compound; symmetry; theory; SOC-induced valence-band spin splitting [meV]; k-linear spin-splitting coefficient of the valence band [eV Å]; magnitude of the conduction-band spin splitting [meV]; linear spin-splitting coefficient of the conduction band [eV Å]
C11H10Cu2I2N2S; P-1; r2SCAN+SOC; 0.00; 0.00; 0.00; 0.00
Bi2BrF5; #71; r2SCAN+SOC; 0.00; 0.00; 0.00; 0.00
RbAgBeBr4; #11; r2SCAN+SOC; 0.00; 0.00; 0.00; 0.00
C4H3NO3; P21/c; r2SCAN+SOC; 0.00; 0.00; 0.00; 0.00